Computed values

r²SCAN molecular dynamics run on Si3N4, recoil event initiated on the nitrogen sublattice, β-Si3N4, PKA on a threefold axis and bonded to 3 Si, 182-atom supercell, 0 K, recoil direction ~3° from [-1010], 50° from the direction to a bonded neighbor, impact parameter 1.3 Å with the Si atom 1.1 Å ahead (remark: not checked against measurements; may depend on what counts as a vacant site; the damage lies in a narrow window, as a stronger kick left none) finished: Ed (Frenkel defect, not necessarily of the primary knock-on atom) = 19.7 eV